r2SCAN run on AgBaGa₂In (Imm2, no. 44) (remark: metallic, and in good metals electrons carry most of the heat) finished: electron thermal conductivity k_e at 300 K (WF law) = 36 W m⁻¹ K⁻¹, bulk modulus divided by modulus of rigidity = 1.90, longitudinal speed of sound = 3.61 km s⁻¹, sound velocity v_T (shear mode) = 2.01 km s⁻¹, mean acoustic wave velocity = 2.24 km s⁻¹, Debye temperature (Θ_D) = 229 K, κ_L,min = 0.50 W m⁻¹ K⁻¹